Calculated properties

According to DFT-r2SCAN, the silver iron chloride AgFeCl3 in R-3, no. 148 has a total magnetic moment per atom of 0.00 Bohr magnetons per atom.